Computed values

Calculations on SrCu3O4 [Pm-3n] with r2SCAN yield a density ρ of 6.24 g/cm^3, a formation energy ΔE_cp relative to the most competing phases of 69 meV per atom and a crystal binding energy relative to isolated atoms of 4.39 eV atom⁻¹.
Calculations on Sr2AlRhO6 [Fm-3m, No. 225] with r2SCAN yield a density ρ of 5.87 g/cm^3, a formation energy ΔE_cp relative to the most competing phases of -19 meV per atom, a crystal binding energy relative to isolated atoms of 5.39 eV atom⁻¹ and a N(E_F) of 0.28 per eV per atom.
With OFR2, we obtain for Cr3IrN [Pm-3m, No. 221] a density ρ of 10.76 g/cm^3 and a N(E_F) of 0.77 per eV per atom.
Calculations on TlGeTaO5 [Pna21, No. 33] with r2SCAN yield a density ρ of 7.10 g/cm^3, a formation energy ΔE_cp relative to the most competing phases of -15 meV per atom and a crystal binding energy relative to isolated atoms of 5.76 eV atom⁻¹.
With r2SCAN, we obtain for BaOs2Si2 [I4/mmm, No. 139] a density ρ of 9.30 g/cm^3, a formation energy ΔE_cp relative to the most competing phases of 77 meV per atom, a crystal binding energy relative to isolated atoms of 5.99 eV atom⁻¹ and a N(E_F) of 0.39 per eV per atom.
With r2SCAN, we obtain for GeSi11C12 [P-4m2, No. 115] a density ρ of 3.48 g/cm^3, a formation energy ΔE_cp relative to the most competing phases of 36 meV per atom and a crystal binding energy relative to isolated atoms of 6.34 eV atom⁻¹.
In the lab, BaSe2 (ThC2 type, C2/c) shows a density of 4.94 g/cm³ (X-ray diffraction). With optB86b-vdW, we obtain for barium diselenide [P63/mmc, No. 194] a density ρ of 4.19 g/cm^3 and a formation energy ΔE_cp relative to the most competing phases of 221 meV per atom.
With r2SCAN, we obtain for YMgSi2O5N [C2, No. 5] a density ρ of 4.03 g/cm^3, a formation energy ΔE_cp relative to the most competing phases of -9 meV per atom and a crystal binding energy relative to isolated atoms of 6.42 eV atom⁻¹.
Calculations on AlSi2C4P [I-42m, No. 121] with r2SCAN yield a density ρ of 3.23 g/cm^3, a formation energy ΔE_cp relative to the most competing phases of 118 meV per atom and a crystal binding energy relative to isolated atoms of 6.06 eV atom⁻¹.
Experiment gives NaIO3 (Pnma) a density of 4.277 g/cm³ (orthorhombic). With r2SCAN, we obtain for NaIO3 [Pnma] a density ρ of 4.45 g/cm^3, a formation energy ΔE_cp relative to the most competing phases of -95 meV per atom and a crystal binding energy relative to isolated atoms of 3.13 eV atom⁻¹.
With r2SCAN, we obtain for InGa3N4 [P-4m2, No. 115] a density ρ of 6.37 g/cm^3, a formation energy ΔE_cp relative to the most competing phases of 44 meV per atom and a crystal binding energy relative to isolated atoms of 4.21 eV atom⁻¹.
Calculations on ZnAlAsS [R3m, No. 160] with r2SCAN yield a density ρ of 3.90 g/cm^3, a formation energy ΔE_cp relative to the most competing phases of 2 meV per atom and a crystal binding energy relative to isolated atoms of 3.52 eV atom⁻¹.
With r²SCAN+rVV10, we obtain for Y5Bi4Te5 [I4/mmm, No. 139] a density ρ of 7.51 g/cm^3, a formation energy ΔE_cp relative to the most competing phases of 17 meV per atom, a crystal binding energy relative to isolated atoms of 4.44 eV atom⁻¹ and a N(E_F) of 0.21 per eV per atom.
With r2SCAN, we obtain for Y3CN [C2/m] a density ρ of 5.03 g/cm^3, a formation energy ΔE_cp relative to the most competing phases of 48 meV per atom, a crystal binding energy relative to isolated atoms of 5.94 eV atom⁻¹ and a N(E_F) of 0.41 per eV per atom.
With r²SCAN+U, we obtain for TiNb3O6 [R-3, No. 148] a density ρ of 5.36 g/cm^3 and a formation energy ΔE_cp relative to the most competing phases of -42 meV per atom.
Experimentally, CuInS2 (chalcopyrite, I-42d) has a density of 4.74 g/cm³ (298 K). Calculations on copper indium sulfide [Pmc21, No. 26] with r2SCAN yield a density ρ of 4.74 g/cm^3, a formation energy ΔE_cp relative to the most competing phases of 5 meV per atom and a crystal binding energy relative to isolated atoms of 3.69 eV atom⁻¹.
With PBEsol, we obtain for ScW2C3 [P-6m2, No. 187] a density ρ of 11.67 g/cm^3, a formation energy ΔE_cp relative to the most competing phases of 35 meV per atom and a N(E_F) of 0.35 per eV per atom.
Calculations on MgSb2 [P43212] with r²SCAN+rVV10 yield a density ρ of 4.93 g/cm^3 and a crystal binding energy relative to isolated atoms of 2.64 eV atom⁻¹.
Calculations on Sr2HfTe4 [Pbam] with r²SCAN+rVV10 yield a density ρ of 5.92 g/cm^3, a formation energy ΔE_cp relative to the most competing phases of 86 meV per atom and a crystal binding energy relative to isolated atoms of 4.44 eV atom⁻¹.
With r2SCAN, we obtain for ScTiN2 [P63/mmc, No. 194] a density ρ of 4.84 g/cm^3, a formation energy ΔE_cp relative to the most competing phases of 97 meV per atom, a crystal binding energy relative to isolated atoms of 6.54 eV atom⁻¹ and a N(E_F) of 0.28 per eV per atom.
With r2SCAN, we obtain for CaCo2O4 [P2/m, No. 10] a density ρ of 4.98 g/cm^3, a formation energy ΔE_cp relative to the most competing phases of 74 meV per atom and a crystal binding energy relative to isolated atoms of 5.14 eV atom⁻¹.
With r²SCAN+rVV10, we obtain for Mg3CdPo4 [P-43m, No. 215] a density ρ of 5.78 g/cm^3, a formation energy ΔE_cp relative to the most competing phases of 3 meV per atom and a crystal binding energy relative to isolated atoms of 2.69 eV atom⁻¹.
With r2SCAN, we obtain for LiCaBiN2 [Pmmm, No. 47] a density ρ of 4.64 g/cm^3, a formation energy ΔE_cp relative to the most competing phases of 130 meV per atom, a crystal binding energy relative to isolated atoms of 3.56 eV atom⁻¹ and a N(E_F) of 0.38 per eV per atom.
Calculations on Co3Mn10N13 [C2/m, No. 12] with r2SCAN yield a density ρ of 6.57 g/cm^3, a formation energy ΔE_cp relative to the most competing phases of 48 meV per atom, a crystal binding energy relative to isolated atoms of 4.59 eV atom⁻¹ and a N(E_F) of 0.23 per eV per atom.